At the HSE06 + transition-state theory with r²SCAN prefactors level, O vacancy in a-InGaZnO4 (quench rate 270 K/ps) (168-atom supercell, sample 1) (remark: a learned potential made the glass; not checked against measurements; the highest saddle's energy is only estimated; corrected for the glass's own relaxation) shows a diffusion activation energy of the defect (charge state +2, 100–400 °C) of 1.63 eV and a lg(D0 / cm² s⁻¹), charge state +2, Arrhenius fit over 100–400 °C of -0.2.